Calculated properties

Crystal & System & Functional & Remark & Excess energy of the relaxed damaged cell over the undamaged cell [eV] \\
\hline
ordered In0.5Ga0.5As & As PKA, CuAu-ordered ZB, first shell 2 Ga and 2 In, 144 atoms per supercell, 0 K, recoil direction roughly 3° from [111], 70° off the closest bond, b = 2.2 Å from the As atom 3.3 Å downstream, single run, ER = 9.95 eV & PBEsol on r2SCAN geometries & not checked against measurements & 4.67 \\